Computed values

- SrCdOTe (P63mc): SevenNet-l3i5 (machine-learned potential) lowest optical-branch frequency at the BZ center (negative for an imaginary mode) 34.22 cm⁻¹
- SnPbSi2O8 (Cmmm): DFT-r2SCAN lowest optical-branch frequency at the BZ center (negative for an imaginary mode) 89.44 cm⁻¹
- 2H-SiC (P63mc), -0.75% biaxial strain in the (11-20) plane: DFT-PBEsol lowest optical-branch frequency at the BZ center (negative for an imaginary mode) 250.6 cm⁻¹, average κL at room temperature 540.1 W/(m·K), κ_lat ⊥ c at room temperature 562.9 W/(m·K), lattice thermal conductivity in the c direction at room temperature 494.7 W/(m·K), orientation-averaged phonon thermal conductivity at room temperature for isotopically pure material 614.9 W/(m·K) [measured: SiC (6H, P63mc): thermal conductivity 4.9 W/(cm K) (293 K, doping 1e17 cm-3), thermal conductivity 4.9 W/(cm K) (single crystal, in the basal plane, 300 K, n-type, N impurity 1e17 per cm3, longitudinal heat flow); unstrained SiC (6H, P63mc): thermal conductivity 273 W/(m K) (single crystal, along c, 300 K, semi-insulating)]
- Ag5Al (P4/mmm), at 1.5 GPa: DFT-PBEsol lowest optical-branch frequency at the BZ center (negative for an imaginary mode) 60.03 cm⁻¹
- Mn₃CoSn₈ (P422, tetragonal): MACE-MPA-0 (machine-learned potential) lowest optical-branch frequency at the BZ center (negative for an imaginary mode) 66.47 cm⁻¹
- strontium aluminosilicate (SrAl₂Si₂O₈) (P3̄, trigonal), on the lattice of BaAl2Si2O8: DFT-r2SCAN lowest optical-branch frequency at the BZ center (negative for an imaginary mode) 77.46 cm⁻¹
- L10 FePt (P4/mmm), at 6 GPa: DFT-PBEsol lowest optical-branch frequency at the BZ center (negative for an imaginary mode) 177.2 cm⁻¹
- ordered Sn₀.₅Ge₀.₅ (Pmna, orthorhombic), +2% uniaxial strain along [010]: HSEsol lowest optical-branch frequency at the BZ center (negative for an imaginary mode) 38.59 cm⁻¹
- Sn₂Ge₂STe₂Se (Pm, monoclinic): rev-vdW-DF2 lowest optical-branch frequency at the BZ center (negative for an imaginary mode) 22.57 cm⁻¹
- C15 TiCo₂ (Fd3̄m, cubic), +1.8% shear strain between [001] and [110]: PET-MAD-S 1.6 (machine-learned potential) lowest optical-branch frequency at the BZ center (negative for an imaginary mode) 35.42 cm⁻¹
- HgMoO4 (C2/c), +2.4% uniaxial strain along [100], other dimensions held: DFT-r2SCAN lowest optical-branch frequency at the BZ center (negative for an imaginary mode) 61.16 cm⁻¹, direction-averaged optical dielectric constant 4.987, zero-frequency electronic refractive index (directional average) 2.233
- GaVO4 (I-4), at 4 GPa: GAM lowest optical-branch frequency at the BZ center (negative for an imaginary mode) 139.3 cm⁻¹
- Zn₃SiGe₂P₆ (C2, monoclinic): DFT-PBEsol lowest optical-branch frequency at the BZ center (negative for an imaginary mode) 94.80 cm⁻¹
- ordered Mg₀.₂₅Zn₀.₇₅O (P4̄3m, cubic): DFT-PBEsol lowest optical-branch frequency at the BZ center (negative for an imaginary mode) 127.2 cm⁻¹, average κL at room temperature 33.30 W/(m·K), orientation-averaged phonon thermal conductivity at room temperature for isotopically pure material 36.27 W/(m·K)
- Nb₃VMo₄ (P4/mmm, tetragonal): DFT-HSE06 lowest optical-branch frequency at the BZ center (negative for an imaginary mode) 49.00 cm⁻¹
- Pb₂Cd₂S₃Se (R3̄m, rhombohedral): DFT-HSE06 lowest optical-branch frequency at the BZ center (negative for an imaginary mode) 44.57 cm⁻¹
- Ti₃Ir₂Pt (P4/mmm, tetragonal), -2.4% biaxial strain in the (001) plane: DFT-PBEsol lowest optical-branch frequency at the BZ center (negative for an imaginary mode) 67.83 cm⁻¹
- CsPSSe₂ (Immm, orthorhombic), +0.8% uniaxial strain along [100]: DFT-PBEsol lowest optical-branch frequency at the BZ center (negative for an imaginary mode) 27.50 cm⁻¹
- GaBP₂ (P3m1, trigonal), +3% biaxial strain in the (0001) plane, other dimensions held: DFT-HSE06 lowest optical-branch frequency at the BZ center (negative for an imaginary mode) 76.11 cm⁻¹
- ordered In₁.₅Al₀.₅Se₃ (R3, rhombohedral), +1.5% biaxial strain in the (0001) plane: SevenNet-0 (machine-learned potential) lowest optical-branch frequency at the BZ center (negative for an imaginary mode) 24.72 cm⁻¹
- BaCaAu₂Sb₂ (P3̄m1, trigonal): DFT-r2SCAN lowest optical-branch frequency at the BZ center (negative for an imaginary mode) 37.27 cm⁻¹
- Mg3Zn2Se5 (I-4m2), +3% uniaxial strain along [110]: r2SCAN+D3(BJ) lowest optical-branch frequency at the BZ center (negative for an imaginary mode) 50.04 cm⁻¹, direction-averaged optical dielectric constant 5.006, zero-frequency electronic refractive index (directional average) 2.237
- CaHN (I4mm, tetragonal): DFT-r2SCAN lowest optical-branch frequency at the BZ center (negative for an imaginary mode) 248.5 cm⁻¹, direction-averaged optical dielectric constant 4.185, zero-frequency electronic refractive index (directional average) 2.046
- BaLuCu₂Ge₂ (P3̄m1, trigonal): DFT-PBEsol lowest optical-branch frequency at the BZ center (negative for an imaginary mode) 67.09 cm⁻¹, ab-plane electron-phonon resistivity at room temperature 35.73 μΩ·cm, phonon contribution to the c-axis resistivity at room temperature 82.66 μΩ·cm, electron-phonon coupling parameter 0.498, electronic mean free path at room temperature 7.500 nm